DFT results

[r2SCAN + T-matrix and Boltzmann transport] 4H-carborundum (P63mc, no. 186), C-site Bi, 4H polytype, hexagonal (h) C site, charge +1, no free-carrier scattering, 1e20 defects/cm³ (remark: this method missed its lab check on dopants that give free carriers; the defect's scattering is probably a little low): 300 K lattice thermal conductivity k_⊥c = 126 W m⁻¹ K⁻¹, c-axis lattice thermal conductivity κ_L at 300 K = 114 W m⁻¹ K⁻¹